## Ag3Ga3Te2O12 in Ia-3d
r²SCAN results
shear modulus G: 50 GPa
modulus of elasticity in tension: 132 GPa

## triclinic O11 S4 in P1
r²SCAN results
shear modulus G: 5 GPa
modulus of elasticity in tension: 13 GPa

## rhombohedral B4 C2 La1 Th1 in R-3m
r²SCAN results
shear modulus G: 120 GPa
modulus of elasticity in tension: 289 GPa

## hexagonal Ba5 I2 O9 Ta2 in P6_3/mmc
r²SCAN results
shear modulus G: 21 GPa
modulus of elasticity in tension: 54 GPa

## orthorhombic Mo7 S13 in Pmma
r2SCAN+D4 results
shear modulus G: 28 GPa
modulus of elasticity in tension: 68 GPa

## hexagonal Ba2 Cu3 Si1 in P6/mmm
r²SCAN results
shear modulus G: 16 GPa
modulus of elasticity in tension: 44 GPa

## tetragonal Be1 Cu2 Ge1 Se4 in I-42m
r2SCAN+rVV10 results
shear modulus G: 35 GPa
modulus of elasticity in tension: 90 GPa

## titanium dioxide(B) in C2/m
r2SCAN+U results
shear modulus G: 67 GPa
modulus of elasticity in tension: 182 GPa
expt.: TiO2 (phase not stated): shear modulus = 112 GPa (298 K, isotropic average from single-crystal elastic constants); TiO2 (rutile, P42/mnm): Young's modulus = 283 GPa (ceramic)